DFT results

IrGa$_{2}$ (Fm$\bar{3}$m, #225) / PET-MAD-S 1.6 (machine-learned potential) / G$_{Hill}$: 24.52 GPa / E$_{VRH}$: 69.51 GPa / elastic stiffness c11: 173.9 GPa / elastic stiffness c12: 123.5 GPa / elastic stiffness c44: 24.08 GPa / polycrystalline Poisson's ratio ν (Hill average): 0.417
Ru$_{2}$NiSnSi$_{2}$ (P4/mmm, #123), constrained to the Ru$_{2}$NiGeSi$_{2}$ lattice / HSE06 hybrid DFT (remark: doubtful: a control may not isolate what it is meant to, or may not be quite as described) / elastic stiffness c44: 89.75 GPa
AgAu2InSb2 (P-4m2) / WC / K$_{0}$: 84 GPa
La2PbI2 (R-3m), -0.5% biaxial strain in the (001) plane / rev-vdW-DF2 / cell volume per atom: 39.9 Å³ per atom
La$_{2}$InTe (Pmmm, #47) / r2SCAN meta-GGA / cell volume per atom: 34.9 Å³ per atom
Cu$_{2}$TiO$_{4}$ (Fd$\bar{3}$m, #227) / WC (remark: doubtful: it includes the strain energy of another functional's geometry) / formation energy from the elements: -1.49 eV atom⁻¹
C$_{18}$H$_{14}$N$_{2}$S$_{4}$ (P2$_{1}$/c, #14), (100) in-plane biaxial strain of +0.5% / rVV10 (remark: doubtful) / directionally averaged hole effective mass (harmonic mean): 4.404 m₀
Na$_{2}$SnBrI$_{3}$ (I4mm, #107), at 6 GPa / r2SCANh / theoretical energy gap: 0.78 eV
Na$_{6}$CdSn$_{2}$ (C2/m, #12), (100) in-plane biaxial strain of -1% / AM05 / cell volume per atom: 28.5 Å³ per atom
V$_{6}$CrGe (Pm$\bar{3}$, #200), uniaxial strain ε = +2.4% along [001] / SCAN / average DOS within approximately ±0.2 eV of the Fermi level: 0.799 states/eV per atom / energy difference ΔE with respect to the unstrained lattice: 5.852 meV atom⁻¹ / applied uniaxial stress (σ > 0 for tension): 6.693 GPa
BiSc3O6 (R-3) / r2SCAN meta-GGA / directionally averaged hole effective mass (harmonic mean): 2.334 m₀ / 50th-percentile optical transition energy: 7.177 eV
Hf$_{2}$VS$_{2}$Se$_{4}$ (P3m1, #156), constrained to the Hf$_{2}$TaS$_{2}$Se$_{4}$ lattice / MS1 / average DOS within approximately ±0.2 eV of the Fermi level: 0.217 states/eV per atom / degree of spin polarisation around E$_{F}$: 70.72 % / highest spin moment of any atom: 1.470 μ_B
Ca2SeF2 (P-3m1), on the lattice of Ca2SF2 / r2SCAN meta-GGA (remark: doubtful) / directionally averaged hole effective mass (harmonic mean): 0.875 m₀
C$_{4}$H$_{9}$Cl$_{2}$F$_{3}$O$_{3}$PSeSb (P2$_{1}$/c, #14) / HSE06+D3(BJ) / theoretical energy gap: 4.69 eV
NbGe (Immm, #71) / BLYP / average DOS within approximately ±0.2 eV of the Fermi level: 0.325 states/eV per atom / mean Fermi velocity ⟨v$_{F}$⟩: 3.259 10⁵ m/s
Pb2Cd6S7Se (P3m1) / DFT (PBEsol) / formation energy from the elements: -0.52 eV atom⁻¹